[BLYP] trigonal (NH4)6Sb4(SO4)3F12 [P3, trigonal] (remark: it relaxed far from the starting structure; of the electrons alone, at long wavelengths): refraction index = 1.56, double refraction = 0.0151
[HSE06] chalcocyanite (CuSO4), geometry from r2SCAN plus rVV10 nonlocal correlation (remark: on the structure from r²SCAN+rVV10, of the electrons alone, at long wavelengths): refraction index = 1.74, double refraction = 0.0201; vs expt.: refractive index = 1.733 (chalcocyanite, at 589 nm)